Simulation summary

BaMnSe2 [No. 14] by r2SCAN+rVV10 -> single-crystal elastic constant C46 2.4 GPa
Rb2CoFeSe4 [No. 70] by r2SCAN+rVV10 -> ħω_p 1.16 eV, Fermi velocity vF (rms) 1.69 ×10⁵ m/s, resistivity–mean free path product (ρλ) 68.1 ×10⁻¹⁶ Ω m², smallest intraband plasma frequency 0.64 eV, Drude plasma energy (maximum over directions) 1.75 eV, ρλ along the most favorable axis 33.2 ×10⁻¹⁶ Ω m²
Sc3SnN [No. 65] by r2SCAN meta-GGA -> ħω_p 2.65 eV, Fermi velocity vF (rms) 3.14 ×10⁵ m/s, resistivity–mean free path product (ρλ) 23.0 ×10⁻¹⁶ Ω m², smallest intraband plasma frequency 2.25 eV, Drude plasma energy (maximum over directions) 2.92 eV, ρλ along the most favorable axis 19.1 ×10⁻¹⁶ Ω m²
BaEuInNbO6 [F-43m] by r2SCAN meta-GGA -> net spin moment 0.70 μ_B/atom